* tantalum pentoxide (Ta<sub>2</sub>O<sub>5</sub>) (Cmmm): r2SCAN low-frequency dielectric constant 271.7 [measured: Ta2O5 (phase not stated): static permittivity 26]
* Na<sub>4</sub>Br<sub>3</sub>Cl (Pm-3m), P = 1 GPa: PET-OMAD-S+D3(BJ) (machine-learned potential) mean atomic volume 22.9 Å³/atom